Simulation summary

[PET-MAD, on structures that it relaxed and DFT didn't] (010)-oriented FeMnSi2 surface in P21 (remark: on the MnSi side of (010), with the saddle 0.07 eV below the gas): energy barrier for dissociating gaseous NH3 on the surface from a machine learning force field (MLFF), with structures optimised by the same model = 0.00 eV